G0W0 from r2SCAN (with r2SCAN's spin-orbit coupling added) run on NbO(AsO₄) (P2₁2₁2₁, no. 19) finished: theoretical lowest direct energy gap at the G0W0 level including spin–orbit interaction = 4.81 eV, theoretical energy difference between the lowest direct and fundamental quasiparticle gaps (G₀W₀ including spin–orbit coupling) = 0.00 eV
G0W0 from r2SCAN (with r2SCAN's spin-orbit coupling added) run on Ba₃SiO₅ (tribarium silicate) (I4/mcm, no. 140) finished: theoretical lowest direct energy gap at the G0W0 level including spin–orbit interaction = 5.73 eV, theoretical energy difference between the lowest direct and fundamental quasiparticle gaps (G₀W₀ including spin–orbit coupling) = 0.03 eV
G0W0 from r2SCAN (with r2SCAN's spin-orbit coupling added) run on AlAsO₄ (aluminium arsenate) (R3̄, no. 148) finished: theoretical lowest direct energy gap at the G0W0 level including spin–orbit interaction = 5.74 eV, theoretical energy difference between the lowest direct and fundamental quasiparticle gaps (G₀W₀ including spin–orbit coupling) = 0.36 eV
G0W0 from r2SCAN (with r2SCAN's spin-orbit coupling added) run on Sc₂Se₃ (scandium sesquiselenide) (R3̄m, no. 166) finished: theoretical lowest direct energy gap at the G0W0 level including spin–orbit interaction = 3.11 eV, theoretical energy difference between the lowest direct and fundamental quasiparticle gaps (G₀W₀ including spin–orbit coupling) = 0.75 eV
G0W0 from r2SCAN (with r2SCAN's spin-orbit coupling added) run on CaLa₂Te₄ (R3̄m, no. 166) finished: theoretical lowest direct energy gap at the G0W0 level including spin–orbit interaction = 2.74 eV, theoretical energy difference between the lowest direct and fundamental quasiparticle gaps (G₀W₀ including spin–orbit coupling) = 0.46 eV
G0W0 from r2SCAN (with r2SCAN's spin-orbit coupling added) run on GaSbO₄ (gallium antimonate) (P2₁/c, no. 14) finished: theoretical lowest direct energy gap at the G0W0 level including spin–orbit interaction = 3.75 eV, theoretical energy difference between the lowest direct and fundamental quasiparticle gaps (G₀W₀ including spin–orbit coupling) = 0.00 eV
G0W0 from r2SCAN (with r2SCAN's spin-orbit coupling added) run on GaAl₂Se₃ (C2/c, no. 15) finished: theoretical lowest direct energy gap at the G0W0 level including spin–orbit interaction = 2.61 eV, theoretical energy difference between the lowest direct and fundamental quasiparticle gaps (G₀W₀ including spin–orbit coupling) = 0.12 eV
G0W0 from r2SCAN (with r2SCAN's spin-orbit coupling added) run on Mg₉Zn₂As₄Te₅ (I4̄m2, no. 119) finished: theoretical lowest direct energy gap at the G0W0 level including spin–orbit interaction = 1.85 eV, theoretical energy difference between the lowest direct and fundamental quasiparticle gaps (G₀W₀ including spin–orbit coupling) = 0.00 eV
G0W0 from r2SCAN (with r2SCAN's spin-orbit coupling added) run on ZnGaPS (R3m, no. 160) finished: theoretical lowest direct energy gap at the G0W0 level including spin–orbit interaction = 3.13 eV, theoretical energy difference between the lowest direct and fundamental quasiparticle gaps (G₀W₀ including spin–orbit coupling) = 0.15 eV
G0W0 from r2SCAN (with r2SCAN's spin-orbit coupling added) run on Be₄GeSi₃N₈ (P1, no. 1) finished: theoretical lowest direct energy gap at the G0W0 level including spin–orbit interaction = 7.43 eV, theoretical energy difference between the lowest direct and fundamental quasiparticle gaps (G₀W₀ including spin–orbit coupling) = 0.24 eV
G0W0 from r2SCAN (with r2SCAN's spin-orbit coupling added) run on Rb₂Na₄Ba₆Sr₃Te₁₂ (P4/mmm, no. 123) finished: theoretical lowest direct energy gap at the G0W0 level including spin–orbit interaction = 2.85 eV, theoretical energy difference between the lowest direct and fundamental quasiparticle gaps (G₀W₀ including spin–orbit coupling) = 0.00 eV
G0W0 from r2SCAN (with r2SCAN's spin-orbit coupling added) run on InAlO3 (Pnma) finished: theoretical lowest direct energy gap at the G0W0 level including spin–orbit interaction = 4.75 eV, theoretical energy difference between the lowest direct and fundamental quasiparticle gaps (G₀W₀ including spin–orbit coupling) = 0.00 eV
G0W0 from r2SCAN run on chalcopyrite beryllium silicon nitride (I4̄2d, no. 122) finished: theoretical lowest direct energy gap at the G0W0 level including spin–orbit interaction = 5.72 eV, theoretical energy difference between the lowest direct and fundamental quasiparticle gaps (G₀W₀ including spin–orbit coupling) = 0.00 eV
G0W0 from r2SCAN (with r2SCAN's spin-orbit coupling added) run on Mg5Tl2In12Si5As4P20 (I-4) finished: theoretical lowest direct energy gap at the G0W0 level including spin–orbit interaction = 0.95 eV, theoretical energy difference between the lowest direct and fundamental quasiparticle gaps (G₀W₀ including spin–orbit coupling) = 0.03 eV
G0W0 from r2SCAN (with r2SCAN's spin-orbit coupling added) run on SeO₂ (selenium(IV) oxide) (Pna2₁, no. 33) finished: theoretical lowest direct energy gap at the G0W0 level including spin–orbit interaction = 4.96 eV, theoretical energy difference between the lowest direct and fundamental quasiparticle gaps (G₀W₀ including spin–orbit coupling) = 0.05 eV
G0W0 from r2SCAN (with r2SCAN's spin-orbit coupling added) run on Sn2SeS (Pmc21) finished: theoretical lowest direct energy gap at the G0W0 level including spin–orbit interaction = 1.54 eV, theoretical energy difference between the lowest direct and fundamental quasiparticle gaps (G₀W₀ including spin–orbit coupling) = 0.45 eV
G0W0 from r2SCAN (with r2SCAN's spin-orbit coupling added) run on BaCH₄ (Pnma, no. 62) finished: theoretical lowest direct energy gap at the G0W0 level including spin–orbit interaction = 4.70 eV, theoretical energy difference between the lowest direct and fundamental quasiparticle gaps (G₀W₀ including spin–orbit coupling) = 0.00 eV
G0W0 from r2SCAN (with r2SCAN's spin-orbit coupling added) run on Zn₂ScSbO₆ (R3, no. 146) finished: theoretical lowest direct energy gap at the G0W0 level including spin–orbit interaction = 4.97 eV, theoretical energy difference between the lowest direct and fundamental quasiparticle gaps (G₀W₀ including spin–orbit coupling) = 0.02 eV
G0W0 from r2SCAN (with r2SCAN's spin-orbit coupling added) run on Li₂TlMgSbSe₄ (Cm, no. 8) finished: theoretical lowest direct energy gap at the G0W0 level including spin–orbit interaction = 1.22 eV, theoretical energy difference between the lowest direct and fundamental quasiparticle gaps (G₀W₀ including spin–orbit coupling) = 0.00 eV
G0W0 from r2SCAN (with r2SCAN's spin-orbit coupling added) run on InBO₃ (indium orthoborate) (C2, no. 5) finished: theoretical lowest direct energy gap at the G0W0 level including spin–orbit interaction = 5.43 eV, theoretical energy difference between the lowest direct and fundamental quasiparticle gaps (G₀W₀ including spin–orbit coupling) = 0.07 eV
G0W0 from r2SCAN (with r2SCAN's spin-orbit coupling added) run on CaBi2Se4 (R-3m) finished: theoretical lowest direct energy gap at the G0W0 level including spin–orbit interaction = 0.77 eV, theoretical energy difference between the lowest direct and fundamental quasiparticle gaps (G₀W₀ including spin–orbit coupling) = 0.00 eV
G0W0 from r2SCAN (with r2SCAN's spin-orbit coupling added) run on ZrW₂O₈ (zirconium tungstate) (P1̄, no. 2) finished: theoretical lowest direct energy gap at the G0W0 level including spin–orbit interaction = 3.69 eV, theoretical energy difference between the lowest direct and fundamental quasiparticle gaps (G₀W₀ including spin–orbit coupling) = 1.01 eV
G0W0 from r2SCAN (with r2SCAN's spin-orbit coupling added) run on Bi₆TiF₂₂ (P1̄, no. 2) finished: theoretical lowest direct energy gap at the G0W0 level including spin–orbit interaction = 6.83 eV, theoretical energy difference between the lowest direct and fundamental quasiparticle gaps (G₀W₀ including spin–orbit coupling) = 0.00 eV
G0W0 from r2SCAN (with r2SCAN's spin-orbit coupling added) run on InAl₃P₄ (P4̄3m, no. 215) finished: theoretical lowest direct energy gap at the G0W0 level including spin–orbit interaction = 2.64 eV, theoretical energy difference between the lowest direct and fundamental quasiparticle gaps (G₀W₀ including spin–orbit coupling) = 0.00 eV